Relaxed structures from a DFT study of a Ga vacancy near the interface of Al2O3 on In0.5Ga0.5As(110)

They can include metastable forms and reference structures, such as a clean host or a free molecule. Learned potentials proposed many of the starting structures, and made any amorphous part.

A periodic cell (Al60As54Ga29H4In24O90, charge -3), relaxed in r2SCAN:
261
Lattice="11.849 0 0 0 12.4576 0 0.4713 -0.3127 30.4117" pbc="T T T"
As 1.557 8.328 0.245
As 7.314 8.43 0.166
As 1.603 4.244 0.295
Ga 9.359 2.424 0.361
As 7.607 4.319 0.413
As 1.68 0.13 0.508
As 7.837 0.077 0.607
Ga 3.029 6.301 0.602
Ga 8.753 6.533 0.58
Ga 8.879 10.251 0.589
Ga 2.674 10.365 0.911
Ga 2.773 2.274 1.03
H 8.712 0.318 1.819
In 5.977 -0.001 2.492
In 11.85 0.088 2.541
In 0.142 4.232 2.477
In 6.029 4.295 2.509
As 10.312 6.298 2.534
In 0.147 8.327 2.46
In 6.013 8.323 2.452
As 10.353 10.372 2.598
As 4.496 2.16 2.723
As 10.333 2.213 2.694
As 4.367 6.298 2.688
As 4.383 10.39 2.66
As 1.628 0.032 4.648
As 7.551 0.027 4.635
Ga 8.95 6.27 4.632
As 7.559 8.334 4.61
Ga 8.932 10.405 4.641
Ga 3.011 2.116 4.735
Ga 8.939 2.119 4.706
As 1.65 4.204 4.662
As 7.571 4.198 4.653
Ga 3.037 6.267 4.736
As 1.632 8.318 4.656
Ga 2.986 10.403 4.719
In 5.961 -0.006 6.718
In 11.869 0.006 6.717
In 11.868 4.146 6.715
In 5.968 4.161 6.738
As 10.269 6.225 6.742
In 5.975 8.3 6.714
In 11.861 8.308 6.717
As 10.262 10.387 6.747
As 4.359 2.078 6.811
As 10.258 2.075 6.81
As 4.362 6.233 6.813
As 4.356 10.371 6.779
As 1.599 -0.035 8.813
As 7.517 -0.033 8.832
As 1.574 4.136 8.836
Ga 2.956 6.211 8.847
Ga 8.909 6.19 8.83
As 1.565 8.275 8.839
As 7.54 8.267 8.832
Ga 2.96 10.332 8.832
Ga 8.895 10.355 8.825
Ga 8.889 2.046 8.874
Ga 2.938 2.065 8.854
As 7.515 4.123 8.869
In 11.838 -0.069 10.882
In 5.851 -0.049 10.863
As 4.287 2.033 10.932
In 11.836 4.072 10.938
As 4.289 6.194 10.919
As 10.229 6.154 10.935
In 5.947 8.229 10.933
As 4.319 10.28 10.892
As 10.212 10.322 10.927
As 10.223 2.005 10.963
In 5.892 4.104 10.955
In 11.836 8.245 10.954
Ga 8.72 10.393 12.925
As 1.693 12.303 12.896
As 7.356 -0.013 12.975
Ga 8.829 1.986 13.033
As 1.625 4.035 12.998
Ga 8.794 6.132 12.983
Ga 2.899 6.16 12.971
Ga 2.998 10.182 12.991
Ga 3.009 1.952 13.069
As 7.422 4.051 13.086
As 1.438 8.237 13.131
As 7.451 8.221 13.074
In 11.769 -0.097 14.759
As 10.339 2.024 15.017
As 4.23 6.036 15.023
As 10.149 6.087 15.029
In 11.877 4.116 15.059
As 4.381 10.174 15.054
As 9.87 10.584 15.083
As 4.329 1.807 15.23
In 11.399 8.373 15.178
In 5.86 3.942 15.267
In 5.927 8.039 15.287
In 6.156 12.199 15.35
Ga 2.474 6.352 16.719
Ga 2.682 9.931 16.809
As 8.316 11.542 16.881
As 7.854 3.495 17.024
As 1.463 12.162 16.965
Ga 2.656 1.969 17.068
Ga 8.765 5.809 17.09
As 1.01 8.196 17.234
As 1.347 4.156 17.34
As 7.508 7.839 17.316
Ga 9.559 1.397 17.356
H 3.494 9.633 18.192
O 3.518 6.694 18.285
O 10.637 9.913 18.332
H 7.188 3.623 18.383
O 10.563 2.664 18.475
Al 11.454 11.374 18.597
O 3.384 1.506 18.848
O 9.89 5.482 18.817
Al 11.157 4.26 18.947
O 10.532 0.336 18.952
O 5.063 4.166 19.055
Al 2.195 0.14 19.341
Al 3.891 5.4 19.401
Al 3.951 8.018 19.413
O 5.941 11.949 19.429
O 5.322 9.14 19.503
Al 7.17 8.602 19.649
Al 9.925 9.291 19.763
O 0.918 11.224 19.773
Al 4.134 2.742 19.911
O 8.918 7.847 19.872
O 8.046 10.113 19.883
Al 11.111 1.712 19.975
O 1.107 1.372 20.217
O 2.895 4.125 20.156
Al 9.062 6.186 20.224
Al 4.997 10.749 20.182
O 6.016 2.353 20.313
Al 6.342 4.088 20.309
O 2.419 8.46 20.346
O 3.296 11.343 20.253
O 4.626 6.666 20.419
O 7.428 5.487 20.503
O 0.934 5.831 20.459
Al 6.359 0.671 20.561
O 11.09 3.617 20.643
Al 2.006 10.169 20.599
O 11.388 8.531 20.835
Al 0.957 7.477 20.947
O 10.212 10.714 20.968
O 8.05 0.472 21.085
Al 8.544 11.208 21.109
Al 1.803 4.671 21.429
O 6.836 8.029 21.413
Al 6.011 6.424 21.526
O 3.668 2.146 21.588
O 10.514 1.21 21.662
Al 1.961 1.828 21.691
O 5.492 4.58 21.793
O 9.972 6.014 21.785
O 5.345 0.358 21.947
O 5.194 10.246 21.942
Al 10.397 4.286 22.129
Al 11.313 9.962 22.093
O 1.305 9.997 22.209
Al 8.75 1.519 22.332
O 1.265 3.242 22.409
O 8.951 3.315 22.56
Al 6.626 9.358 22.566
O 2.768 5.394 22.722
O 7.915 10.604 22.651
O 1.478 0.535 22.811
O 0.721 7.145 22.767
Al 11.501 0.475 22.934
Al 5.039 1.931 22.859
Al 10.763 7.244 22.93
O 5.31 6.597 23.13
Al 4.802 11.577 23.101
O 6.848 2.106 23.201
Al 4.494 4.993 23.308
O 10.511 8.94 23.31
O 11.177 11.317 23.411
O 11.333 4.467 23.607
O 9.035 0.554 23.846
O 3.002 8.131 23.836
Al 2.046 9.598 23.756
Al 2.09 6.575 23.901
O 4.52 3.342 24.003
Al 7.732 3.43 23.965
O 3.362 10.781 24.036
O 4.192 0.709 24.078
O 11.385 1.672 24.234
Al 0.655 3.091 24.172
O 6.205 8.758 24.169
O 6.191 11.628 24.176
Al 7.954 11.59 24.288
Al 2.383 0.583 24.362
Al 4.641 7.623 24.37
O 10.198 6.681 24.515
O 6.906 4.747 24.631
Al 10.802 10.13 24.702
O 2.185 2.276 24.813
O 3.746 5.96 24.893
O 0.725 9.584 24.935
Al 9.875 1.516 25.132
O 8.984 10.368 25.09
Al 11.337 5.352 25.182
O 8.883 2.975 25.279
O 1.033 6.355 25.369
Al 5.702 0.24 25.516
Al 3.779 2.748 25.501
O 12.176 3.837 25.767
O 1.971 12.149 25.759
Al 6.633 8.472 25.869
Al 3.238 11 25.896
O 7.464 0.178 25.964
O 7.606 6.979 26.016
Al 9.361 7.024 26.038
O 4.954 8.027 26.119
Al 6.895 5.301 26.269
O 4.948 1.664 26.355
O 4.855 11.338 26.367
Al 3.869 5.533 26.62
O 2.678 9.492 26.6
O 10.92 10.4 26.573
O 3.053 3.932 26.678
O 10.325 5.705 26.682
Al 0.862 9.759 26.76
O 10.103 1.464 26.853
Al 8.962 10.076 26.853
O 7.128 9.767 26.954
Al 8.978 3.01 27.11
O 5.443 5.348 27.13
Al 1.27 6.708 27.121
Al 1.358 3.612 27.192
O 9.52 8.358 27.18
O 7.768 4.298 27.439
O 2.982 6.86 27.442
Al 3.838 8.446 27.448
O 12.21 8.139 27.547
Al 7.847 0.271 27.713
Al 5.732 10.64 27.77
O 0.961 2.086 27.947
O 0.792 5.2 27.94
O 0.98 10.967 28.042
O 9.075 11.463 27.957
O 7.936 1.961 28.146
O 3.252 0.47 28.245
Al 4.815 1.158 28.152
O 10.355 3.551 28.184
O 6.188 -0.185 28.338
Al 10.884 5.193 28.28
Al 10.976 11.176 28.319
Al 11.067 1.867 28.398
Al 1.52 0.229 28.459
O 4.736 9.455 28.509
Al 10.703 8.173 28.558
Al 6.884 3.318 28.773
O 11.483 0.26 28.924
O 5.364 2.551 29.003
O 10.474 6.558 29.309
O 10.57 9.727 29.375
H 4.583 5.995 29.877

A periodic cell (Al60As54Ga29H4In24O90, charge -2, net moment 1 μB), relaxed in r2SCAN:
261
Lattice="11.849 0 0 0 12.4576 0 0.4713 -0.3127 30.4117" pbc="T T T"
As 1.591 4.074 0.168
As 1.585 8.192 0.209
As 7.365 8.251 0.156
As 7.829 4.129 0.41
As 1.567 12.36 0.355
Ga 3.039 6.138 0.498
Ga 9.091 1.886 0.611
Ga 8.906 6.445 0.635
Ga 8.937 10.042 0.687
As 7.724 12.277 0.788
Ga 2.676 2.024 0.882
Ga 2.69 10.248 0.871
H 8.503 12.29 2.087
In 0.179 4.09 2.384
In 6.042 8.169 2.446
In 6.084 4.121 2.465
In 0.233 8.186 2.46
In 0.121 12.309 2.541
As 10.443 1.99 2.64
As 4.408 2.076 2.609
As 4.401 6.125 2.575
As 10.397 6.167 2.568
As 4.378 10.208 2.636
As 10.393 10.201 2.65
In 5.807 12.361 2.681
As 1.643 4.073 4.596
As 7.597 4.054 4.613
Ga 8.975 6.136 4.641
As 1.688 8.172 4.643
As 7.566 8.186 4.6
Ga 3.017 2.007 4.701
Ga 8.94 1.967 4.654
Ga 3.082 6.109 4.666
Ga 3.026 10.256 4.728
Ga 8.93 10.257 4.667
As 1.68 12.348 4.658
As 7.539 12.348 4.673
As 10.287 1.957 6.727
In 5.993 4.038 6.721
In 11.889 4.04 6.688
As 4.381 6.102 6.748
As 10.289 6.114 6.729
In 5.986 8.176 6.721
In 11.888 8.191 6.697
As 10.285 10.271 6.726
In 11.896 12.344 6.72
As 4.366 1.975 6.769
As 4.387 10.258 6.773
In 5.967 12.352 6.788
Ga 2.959 1.97 8.841
Ga 8.919 1.95 8.825
As 1.588 4.038 8.803
As 7.553 4.027 8.822
Ga 2.971 6.112 8.799
Ga 8.924 6.107 8.827
As 1.598 8.185 8.796
As 7.559 8.18 8.812
Ga 2.984 10.249 8.833
Ga 8.921 10.264 8.817
As 1.617 12.333 8.807
As 7.547 12.339 8.857
As 4.335 6.113 10.84
In 5.916 -0.112 10.943
As 4.308 1.949 10.91
As 10.242 1.933 10.906
In 5.912 4.018 10.902
In 11.837 4.013 10.914
As 10.245 6.099 10.914
In 5.965 8.168 10.925
In 11.854 8.193 10.908
As 4.361 10.236 10.874
As 10.225 10.254 10.896
In 11.857 12.31 10.894
Ga 2.951 6.12 12.893
As 1.662 12.272 12.934
Ga 2.966 1.925 13.03
Ga 8.827 1.928 12.986
As 1.633 4.023 12.957
As 7.439 4.003 13.02
Ga 8.802 6.088 12.976
As 1.563 8.189 12.999
As 7.476 8.177 13.043
Ga 3.041 10.199 12.981
Ga 8.856 10.3 13.005
As 7.418 -0.109 13.054
In 11.672 12.158 14.784
As 10.386 1.961 14.902
In 11.546 8.345 14.94
In 11.88 4.076 15.028
As 4.227 6.077 14.978
As 10.212 6.085 14.979
In 5.799 3.974 15.135
As 4.407 10.229 15.065
As 4.264 1.855 15.184
In 5.933 8.081 15.243
As 9.889 10.332 15.181
In 6.117 -0.118 15.436
Ga 2.465 6.353 16.689
Ga 2.667 9.906 16.782
As 7.781 3.803 16.915
Ga 8.798 6.024 17.029
As 1.47 12.168 16.96
Ga 9.299 1.81 17.122
Ga 2.624 1.977 17.053
As 0.98 8.176 17.137
As 1.319 4.156 17.339
As 7.524 8.017 17.269
As 8.031 12.164 17.26
H 3.459 9.553 18.201
H 7.139 3.764 18.284
O 3.511 6.693 18.264
O 10.661 9.888 18.341
O 10.514 2.659 18.419
Al 11.436 11.376 18.585
O 3.39 1.519 18.847
O 9.86 5.519 18.808
Al 11.082 4.258 18.93
O 10.544 0.268 19.095
O 5.038 4.171 19.079
Al 2.187 0.143 19.325
Al 3.864 5.416 19.393
Al 3.92 8.042 19.374
O 5.295 9.165 19.545
O 5.936 11.969 19.545
Al 7.143 8.625 19.62
Al 9.894 9.298 19.743
O 8.034 10.125 19.825
O 0.921 11.216 19.756
Al 11.131 1.683 19.89
Al 4.104 2.762 19.911
O 8.884 7.861 19.884
O 1.129 1.396 20.217
O 2.876 4.157 20.191
Al 9.035 6.202 20.217
Al 4.965 10.762 20.224
Al 6.311 4.138 20.334
O 3.283 11.361 20.275
O 6.041 2.411 20.39
O 4.606 6.682 20.408
O 2.388 8.449 20.351
O 7.396 5.523 20.513
O 0.865 5.824 20.492
Al 6.381 0.732 20.605
O 10.953 3.608 20.641
Al 1.997 10.167 20.577
O 11.351 8.507 20.868
Al 0.931 7.474 20.951
O 10.17 10.686 20.987
Al 8.522 11.227 21.027
O 8.09 0.52 21.09
O 6.805 8.07 21.407
Al 1.773 4.701 21.454
Al 5.987 6.473 21.525
O 3.64 2.175 21.595
O 10.681 1.22 21.667
Al 1.938 1.857 21.699
O 5.478 4.617 21.839
O 9.9 6.008 21.818
O 5.411 0.487 22.03
O 5.142 10.317 22.008
Al 10.28 4.272 22.144
Al 11.301 9.958 22.073
Al 9.027 1.464 22.213
O 1.296 10.033 22.2
O 1.239 3.267 22.448
O 8.802 3.204 22.581
Al 6.586 9.386 22.552
O 7.875 10.624 22.579
O 2.717 5.483 22.733
O 0.688 7.166 22.79
O 1.525 0.569 22.882
Al 4.932 2.031 22.912
Al 10.728 7.255 22.924
Al 11.582 0.462 22.97
O 5.268 6.677 23.128
Al 4.838 11.684 23.142
Al 4.425 5.098 23.286
O 10.529 8.951 23.33
O 11.172 11.326 23.4
O 11.216 4.431 23.638
O 9.022 0.555 23.748
Al 2.037 9.709 23.75
O 6.518 2.013 23.892
Al 2.058 6.671 23.922
O 2.98 8.244 23.867
O 4.372 3.475 23.987
O 4.171 0.802 24.09
Al 7.666 3.341 24.084
O 3.286 10.956 24.107
Al 0.595 3.096 24.195
O 6.197 8.814 24.174
Al 7.972 11.562 24.17
O 6.23 11.709 24.207
O 11.358 1.641 24.276
Al 2.431 0.632 24.422
Al 4.624 7.714 24.381
O 10.187 6.726 24.55
O 6.985 4.784 24.651
Al 10.79 10.135 24.677
O 2.151 2.312 24.904
O 3.712 6.084 24.909
O 0.791 9.763 24.976
O 8.946 10.383 25.048
Al 9.788 1.441 25.119
Al 11.302 5.391 25.184
Al 5.952 0.695 25.253
O 8.922 2.972 25.313
O 0.993 6.43 25.396
Al 3.765 2.875 25.518
O 12.157 3.891 25.784
O 7.641 0.372 25.922
Al 6.625 8.571 25.884
Al 3.381 11.069 25.932
O 2.157 -0.108 26.003
O 7.593 7.064 26.032
Al 9.351 7.07 26.084
O 4.9 8.223 26.126
O 5.007 1.843 26.332
Al 6.919 5.368 26.27
O 4.953 11.531 26.36
O 10.852 10.347 26.476
Al 3.87 5.671 26.633
O 3.058 4.054 26.701
O 10.277 5.692 26.711
O 10.185 1.44 26.814
O 2.605 9.77 26.842
Al 0.744 9.974 26.807
Al 9.036 10.125 26.833
O 7.182 9.855 26.958
Al 9.042 3.082 27.107
O 5.456 5.484 27.098
Al 1.255 6.84 27.135
Al 1.38 3.715 27.175
O 9.511 8.379 27.263
O 2.972 7.008 27.437
O 7.81 4.353 27.452
Al 3.817 8.608 27.509
O 12.23 8.297 27.6
Al 7.917 0.349 27.666
Al 5.793 10.773 27.721
Al 1.829 0.392 27.752
O 1 2.031 27.763
O 0.805 5.286 27.931
O 0.595 11.527 27.951
O 9.107 11.521 27.985
Al 4.984 1.255 28.087
Al 11.147 1.891 28.209
O 8.08 2.009 28.177
O 6.307 -0.081 28.338
O 3.412 0.626 28.334
O 10.448 3.533 28.269
Al 10.91 5.236 28.303
O 4.798 9.6 28.514
Al 10.723 8.267 28.602
Al 10.785 11.509 28.727
Al 7.01 3.352 28.797
O 5.483 2.633 28.983
O 10.548 6.613 29.328
O 10.741 0.742 29.464
O 10.614 9.839 29.458
H 4.565 5.832 29.749

A periodic cell (Al60As54Ga29H4In24O90, charge -1), relaxed in r2SCAN:
261
Lattice="11.849 0 0 0 12.4576 0 0.4713 -0.3127 30.4117" pbc="T T T"
As 1.64 4.142 0.153
As 1.605 8.25 0.203
As 7.358 8.273 0.191
As 1.617 12.449 0.317
As 7.801 4.152 0.423
Ga 3.079 6.213 0.501
Ga 9.064 1.909 0.639
Ga 8.895 6.458 0.655
Ga 8.946 10.034 0.722
Ga 2.709 10.313 0.845
As 7.721 12.288 0.788
Ga 2.744 2.109 0.875
H 8.524 12.302 2.073
In 0.214 4.155 2.37
In 6.105 4.194 2.507
In 0.263 8.24 2.466
In 6.055 8.238 2.487
In 0.159 12.384 2.511
As 4.441 2.145 2.633
As 10.471 2.056 2.631
As 4.42 6.196 2.598
As 10.419 6.222 2.572
As 4.39 10.28 2.626
As 10.435 10.266 2.656
In 5.832 12.424 2.689
As 1.711 -0.022 4.645
As 7.64 4.146 4.642
As 1.675 4.16 4.596
As 7.614 8.279 4.621
As 7.589 -0.019 4.663
Ga 3.048 2.095 4.714
Ga 8.986 2.06 4.66
Ga 3.113 6.197 4.687
Ga 9.019 6.224 4.661
As 1.715 8.255 4.66
Ga 3.053 10.34 4.718
Ga 8.981 10.35 4.681
In 11.947 0.001 6.722
As 10.335 2.071 6.738
In 11.938 4.153 6.696
In 6.05 8.285 6.749
In 11.936 8.293 6.731
As 10.341 10.38 6.746
In 6.019 0.001 6.766
As 4.423 2.085 6.774
In 6.049 4.149 6.759
As 4.44 6.216 6.762
As 10.334 6.222 6.758
As 4.442 10.361 6.75
As 1.697 0.008 8.798
As 7.612 0.008 8.828
Ga 3.028 2.115 8.844
Ga 8.975 2.087 8.836
As 1.665 4.182 8.797
Ga 3.051 6.251 8.816
As 1.658 8.311 8.832
Ga 3.048 10.368 8.801
Ga 8.982 10.39 8.833
As 7.605 4.163 8.877
Ga 8.993 6.231 8.871
As 7.625 8.304 8.857
As 4.416 10.359 10.841
In 5.933 0.038 10.853
In 11.955 0.016 10.889
As 4.39 2.133 10.918
As 10.348 2.096 10.897
In 11.952 4.158 10.92
As 4.377 6.274 10.892
As 10.336 10.4 10.901
In 6.003 4.205 10.992
As 10.349 6.24 10.957
In 6.037 8.304 10.973
In 11.957 8.326 10.978
As 1.796 -0.034 12.907
As 7.534 0.129 12.882
Ga 2.982 6.283 12.948
Ga 3.093 10.29 12.931
Ga 8.855 10.511 12.892
Ga 8.964 2.142 12.974
As 1.727 4.152 12.982
Ga 3.122 2.07 13.07
As 7.579 4.211 13.107
Ga 8.969 6.281 13.052
As 7.6 8.345 13.093
As 1.531 8.357 13.168
In 11.863 0.064 14.779
As 4.368 6.216 14.949
As 4.617 10.381 14.872
As 10.438 2.202 14.972
In 12.003 4.268 15.067
As 9.973 10.737 15.058
In 6.327 -0.049 15.213
As 4.499 1.981 15.2
As 10.317 6.301 15.16
In 5.994 4.12 15.277
In 6.079 8.222 15.302
In 11.595 8.625 15.382
Ga 2.629 6.503 16.664
Ga 3.075 10.465 16.729
As 8.443 11.752 16.774
As 1.547 -0.032 16.909
Ga 2.786 2.052 17.017
As 7.979 3.441 17.089
Ga 8.901 5.749 17.134
As 1.507 8.596 17.226
Ga 9.727 1.549 17.325
As 1.511 4.306 17.307
As 6.833 6.981 17.5
H 4.065 10.684 17.956
O 10.577 9.838 18.262
O 10.946 2.74 18.439
O 3.49 6.621 18.364
H 7.312 3.635 18.46
O 3.409 1.428 18.877
O 9.966 5.425 18.884
O 10.451 0.435 18.999
O 4.976 4.022 19.106
Al 11.376 4.37 19.089
Al 11.019 11.265 19.092
Al 2.119 0.115 19.277
Al 3.791 5.248 19.384
Al 7.076 8.342 19.53
O 5.138 9.013 19.527
O 8.043 9.814 19.527
Al 3.872 7.811 19.598
Al 9.78 9.057 19.572
O 0.807 11.206 19.741
O 8.822 7.627 19.861
O 6.287 11.586 19.917
Al 11.209 1.764 19.951
Al 4.043 2.647 19.976
O 2.784 4.034 20.228
Al 4.877 10.612 20.222
O 3.209 11.267 20.232
O 1.135 1.336 20.269
Al 6.274 3.968 20.324
Al 9.014 5.996 20.257
O 5.959 2.247 20.369
O 0.718 5.663 20.421
O 2.321 8.338 20.396
O 4.521 6.445 20.524
Al 1.888 10.087 20.512
O 7.378 5.329 20.568
Al 6.351 0.631 20.735
O 10.974 3.543 20.74
O 11.299 8.478 20.687
O 10.05 10.698 20.701
Al 8.155 11.11 20.658
Al 0.812 7.362 20.898
O 8.086 0.457 21.039
O 6.703 7.895 21.33
Al 1.669 4.571 21.485
Al 5.965 6.261 21.565
O 10.694 1.126 21.661
O 3.579 2.093 21.664
Al 1.888 1.747 21.791
O 5.449 4.423 21.873
O 9.844 5.882 21.872
Al 11.157 9.903 21.915
O 5.01 10.177 22.021
O 5.297 0.374 22.061
O 1.181 9.953 22.132
Al 9.032 1.34 22.186
Al 10.226 4.15 22.227
O 7.765 10.435 22.309
O 1.167 3.155 22.531
Al 6.457 9.209 22.462
O 8.766 3.075 22.582
O 2.638 5.395 22.705
O 0.59 7.039 22.717
Al 11.497 0.37 23.033
O 1.443 0.457 22.953
Al 4.854 1.936 22.974
Al 10.645 7.125 22.967
O 5.233 6.529 23.149
O 10.422 8.847 23.162
Al 4.787 11.557 23.193
Al 4.34 4.974 23.288
O 11.024 11.202 23.258
O 8.93 0.391 23.682
O 11.139 4.332 23.716
Al 1.975 9.625 23.671
O 2.909 8.144 23.791
O 6.469 1.925 23.883
Al 1.981 6.581 23.899
Al 7.972 11.317 23.866
O 4.294 3.378 24.034
O 4.117 0.687 24.131
Al 7.624 3.254 24.08
O 6.143 8.709 24.113
O 3.238 10.84 24.101
O 6.282 11.632 24.166
Al 0.476 2.947 24.294
O 11.194 1.501 24.352
Al 4.546 7.607 24.355
Al 2.376 0.532 24.47
O 6.97 4.716 24.624
O 10.153 6.683 24.601
Al 10.731 10.001 24.558
O 3.612 5.998 24.888
O 0.716 9.652 24.884
O 8.868 10.232 24.918
O 2.081 2.197 24.963
Al 9.508 1.224 25.207
Al 11.249 5.304 25.242
Al 6.021 0.617 25.25
O 8.845 2.876 25.326
O 0.928 6.36 25.383
Al 3.712 2.762 25.569
Al 6.574 8.496 25.832
O 12.103 3.805 25.852
Al 3.35 10.977 25.931
O 2.082 -0.244 26.019
O 7.733 0.449 25.957
O 7.544 6.995 26.028
Al 9.296 7.012 26.127
O 4.843 8.152 26.076
Al 6.876 5.288 26.247
O 5.027 1.763 26.322
O 10.786 10.296 26.335
O 4.948 11.441 26.287
Al 3.801 5.585 26.614
O 3.01 3.963 26.73
O 10.212 5.625 26.745
Al 0.67 9.919 26.735
Al 8.996 10.078 26.747
O 2.54 9.673 26.797
O 10.105 1.381 26.861
O 7.151 9.793 26.882
O 5.397 5.41 27.043
Al 9.003 3.017 27.127
Al 1.201 6.792 27.124
Al 1.337 3.644 27.243
O 9.467 8.35 27.264
O 2.922 6.935 27.419
O 7.752 4.282 27.452
Al 3.767 8.533 27.475
O 12.165 8.253 27.565
Al 7.936 0.316 27.717
Al 5.778 10.703 27.666
Al 1.779 0.289 27.788
O 0.962 1.946 27.806
O 0.756 5.249 27.94
O 0.515 11.429 27.938
O 9.091 11.436 27.957
Al 4.975 1.182 28.07
O 3.405 0.527 28.245
Al 11.101 1.825 28.226
O 6.298 -0.154 28.286
O 8.062 1.968 28.265
O 10.418 3.478 28.297
Al 10.866 5.184 28.335
O 4.764 9.543 28.449
Al 10.678 8.232 28.604
Al 6.966 3.303 28.826
Al 10.739 11.456 28.768
O 5.445 2.552 29.001
O 10.513 6.584 29.338
O 10.708 0.681 29.489
O 10.595 9.79 29.482
H 4.624 5.909 29.767
